Computed values

We ran PBEsol on TaPt5 [C2/m] (+1.5% biaxial strain in the (001) plane) and found that its lowest optical phonon at the zone centre (negative if imaginary) is 97.52 cm⁻¹.

We ran PBEsol on La6As3P [Cm] (+1.5% uniaxial strain along [100], other dimensions held) and found that its lowest optical phonon at the zone centre (negative if imaginary) is 60.98 cm⁻¹.

When Al4BSb5 [R3m] is calculated with r2SCAN, the lowest optical phonon at the zone centre (negative if imaginary) is 39.17 cm⁻¹.

We ran PBEsol on GaCsNH [P3m1] and found that its lowest optical phonon at the zone centre (negative if imaginary) is 72.64 cm⁻¹, its mean electronic relative permittivity is 5.869, its long-wavelength refractive index (mean over directions) is 2.423 and its birefringence (extraordinary less ordinary index) is 0.067.

We ran HSE06 on Nb2Pt intermetallic [P4/nmm] and found that its lowest optical phonon at the zone centre (negative if imaginary) is 72.53 cm⁻¹.

We ran PBEsol on the tantalum molybdenum nitride Ta2MoN3 [R32] (-1% uniaxial strain along [0001]) and found that its lowest optical phonon at the zone centre (negative if imaginary) is 203.4 cm⁻¹.

We ran LDA on LaIn2BiTe4 [P2/m] (+1.2% biaxial strain in the (001) plane) and found that its lowest optical phonon at the zone centre (negative if imaginary) is 18.18 cm⁻¹.

We ran PBEsol on MgScGa intermetallic [P6_3/mmc] and found that its lowest optical phonon at the zone centre (negative if imaginary) is 97.94 cm⁻¹.

When the magnesium cadmium zinc sulfide MgCdZn3S5 [R3m] (-1% biaxial strain in the (0001) plane) is calculated with PBEsol, the lowest optical phonon at the zone centre (negative if imaginary) is 32.25 cm⁻¹, the mean electronic relative permittivity is 5.717, the long-wavelength refractive index (mean over directions) is 2.391 and the birefringence (extraordinary less ordinary index) is 0.003.

When η-Sn4Au [Ccce] (+1.6% biaxial strain in the (010) plane) is calculated with SevenNet-l3i5 (machine-learned potential), the lowest optical phonon at the zone centre (negative if imaginary) is 24.32 cm⁻¹.

We ran PET-OMat-S (machine-learned potential) on ScCu4Al [F-43m] and found that its lowest optical phonon at the zone centre (negative if imaginary) is 83.36 cm⁻¹.

We ran PBEsol on the cesium zinc phosphide Cs4ZnP2 [R-3m] (+1.6% biaxial strain in the (0001) plane, other dimensions held) and found that its lowest optical phonon at the zone centre (negative if imaginary) is 31.17 cm⁻¹.